Simulation summary

formula  space group  case  functional  remark  result
hafnium(IV) oxide (HfO2)  Pca2_1, No. 29  hafnium-site silicon neighboring hafnium-site titanium, charge -3, spin 3/2, about C1 symmetry, nucleus: O with 1 Si at 1.68 Å and 2 Hf at 2.17 to 2.22 Å, 3.65 Å from the atom with the most spin  PBEsol on HSE06 geometries  a state with opposed spins is lower; the ground state is unsure; the electron may be partly the host's own  isotropic ¹⁷O hyperfine coupling a -22.2 MHz; axial ¹⁷O hyperfine coupling b (A∥ = a + 2b) -3.17 MHz; net spin on the atom (in its Voronoi cell) 0.066 electrons
1T-hafnium(IV) sulfide  P-3m1, No. 164  hafnium-site strontium  r2SCAN+rVV10 with HSE06 band edges  a charge may not be stable  transition level above valence band (+2/0) 0.52 eV; transition level below conduction band (+2/0) 1.33 eV; transition level above valence band (0/-2) 0.77 eV; transition level below conduction band (0/-2) 1.09 eV
tetragonal ZrO2:Mg,W (P42/nmc, 6.25% Mg and 6.25% W relative to all cations)  -  zero pressure, one Zr28Mg2W2O64 SQS  r2SCAN+rVV10  the tetragonal cell is distorted, and is tetragonal only on average  effective coordination number of Mg 5.4; mean bond length of Mg 2.114 Å; effective coordination number of Zr 6.4; mean bond length of Zr 2.138 Å; effective coordination number of W 5.2; mean bond length of W 1.883 Å
beta-gallium sesquioxide  -  oxygen-site carbon neighboring gallium-site titanium, charge 0, spin 1/2, on the Ga site with 6 O at a mean 2.00 Å and the O site with 3 Ga at a mean 1.87 Å, about Cs symmetry, nucleus: O with 2 Ga at 1.85 to 2.00 Å and 1 Ti at 1.92 Å, 2.89 Å from the atom with the most spin, mean of 2 alike  r2SCAN on HSE06 geometries  this charge is never the stable one  net spin on the atom (in its Voronoi cell) 0.020 electrons
aqueous oxidation of the Si-Si bond of SiH-Si under the dimer of a nine-atom cage cut from Si(100) and capped with H (a cluster model of silicon) by peracetic acid  -  stepwise oxidation mechanism, 3 additional explicit waters, etchant concentration 1 mol/L  r2SCAN-D4/SMD//B3LYP-D4  this method missed its lab check; no saddle was found, so a constrained structure stands in for it  Gibbs energy of the first transition state relative to the separated reactants (Si-O forms, 25 °C) 75.6 kJ/mol
the reaction CO* → C* + O* on Mo(110) precovered with 10.7 F per nm²  -  1.12 nm² cell  RPBE//rev-vdW-DF2  the layer has a lower arrangement that the search missed  reverse activation barrier from the separately adsorbed products 2.93 eV; energy of the transition state less that on the clean surface, both relative to the gas 0.94 eV
the gas-phase addition RuOF4 + HI → Ru(OH)F4I  -  -  ωB97X-D3(BJ)  spin-contaminated  Hirshfeld charge on the Ru in the product 0.83 e
corundum (aluminum(III) oxide)  -  aluminum-site scandium, lowest-energy structure taken separately for each charge  hybrid DFT (HSE06)  not checked against measurements  relaxation volume (charge -1, Fermi level at the valence band top) 10.7 Å³; relaxation volume (charge -1, Fermi level at the conduction band bottom) 2.4 Å³
third transition state in the aqueous cleavage of the Si-Si bond of SiF2-Si on an edge of a ten-atom cage cut from silicon and capped with H, as on a (100) face (a cluster model of silicon) by OH⁻ with N(CH3)4⁺  -  3 further explicit waters, etchant at 1 mol/L, its parts already together, associative path; at this point: H transfer  ωB97M-V/SMD//B3LYP-D4  -  intrinsic atomic orbital charge on the central Si 1.64 e; intrinsic atomic orbital charge on the leaving Si -0.26 e
ZrSiO4 in non-crystalline form  -  one H2 molecule, at one cell's bottleneck, in a ring of 5 Zr, 4 Si and 9 O atoms, centred 2.04 Å from the nearest atom of the undisturbed glass, closest contact H to O 2.17 Å  PBE0-D3(BJ) on r2SCAN+rVV10 geometries  not checked against measurements; a learned potential made the glass  barrier to permeation (highest point of the easiest path through the glass, relative to the free gas) 0.62 eV; barrier to diffusion (highest point of the easiest path through the glass, relative to the lowest site) 0.73 eV
gas-phase dissociative ionization e⁻ + V(NtBu)Br3 → VBr3⁺ + NtBu + 2 e⁻  -  -  ωB97M-V//ωB97X-D3(BJ)  not checked against measurements; the double hybrid and the other functionals disagree  thermochemical threshold energy at 0 K 12.71 eV
dried amorphous SiO2, with strained, exposed Si and 1.4 free OH per nm²  -  surface O atom (bonded to Si, and to Al of the adsorbate; 0.5 Å below the adsorbate-free surface's top heavy atom) beside the adsorbed product of the step O-H* + AlMe3 → O-AlMe2* + CH4, coverage 0.69 per nm²  r2SCAN on r2SCAN+rVV10 geometries  one small patch, and a learned potential made the glass; the surface is metastable, as it has a lower form; the product may have lower forms  Bader charge of O (ground state) -1.62 e; Bader charge of O (with the core hole, counting its charge) -0.89 e
reaction Ir(hfac)(CO)2(g) + 15/2 O3(g) → Ir(s) + 5/2 CF2O(g) + 9/2 CO2(g) + 15/2 O2(g) + HF(g)  -  hfac: hexafluoroacetylacetonate  optB88-vdW//rev-vdW-DF2  this method missed its lab check, putting depositions too far uphill  electronic reaction energy -26.60 eV; reaction free energy with each gas at 1 bar (200 °C) -31.53 eV; reaction free energy with each gas at 1 bar (300 °C) -32.55 eV; reaction free energy with each gas at 1 bar (400 °C) -33.56 eV
the gas-phase silylation Sc(Me-amd)Cp2 + Si2H6 → Sc(SiH3)Cp2 + SiH3N(C(CH3)(NCH3))(CH3)  -  Me-amd: N,N'-dimethylacetamidinate  transition-state theory with Eckart tunneling on r2SCAN-D4//ωB97X-D3(BJ)  not checked against measurements; part of the path wasn't followed, so the barrier may be higher  log10 of the rate constant in cm³ molecule⁻¹ s⁻¹ (100 °C, high-pressure limit) -30.6; log10 of the rate constant in cm³ molecule⁻¹ s⁻¹ (200 °C, high-pressure limit) -27.8; log10 of the rate constant in cm³ molecule⁻¹ s⁻¹ (300 °C, high-pressure limit) -25.9; log10 of the rate constant in cm³ molecule⁻¹ s⁻¹ (400 °C, high-pressure limit) -24.5
MgZnSe2  P-4m2  Ge on Se's site, an ordered alloy  hybrid DFT (HSE06)  -  zero phonon line (hole capture at charge -1) 1.91 eV; relaxation energy (hole capture at charge -1) 0.54 eV; mean phonon energy (hole capture at charge -1) 26 meV; lower bound on the Huang Rhys factor (hole capture at charge -1) 21.0; classical barrier to nonradiative capture (hole capture at charge -1) 0.86 eV; emission peak if radiative (hole capture at charge -1) 1.37 eV
Si0.5Ge0.5(100) with Si–OH and Ge–H on every dimer, alternating sides along the dimer row  -  C atom (in CH3; bonded to 3 H, and to Si of the surface) of reacted AlMe3 (split into C2H7AlO (with OH from the slab, with no bond to the surface) and CH3 (on Si)), at a coverage of 0.82/nm²  r2SCAN on r2SCAN+rVV10 geometries  one random arrangement of the alloy; other products may be lower  Bader charge of C (ground state) -0.68 e; Bader charge of C (with the core hole, counting its charge) -1.40 e; adsorbate's gain of Bader electrons with the core hole (which overstates the charge transfer) 0.27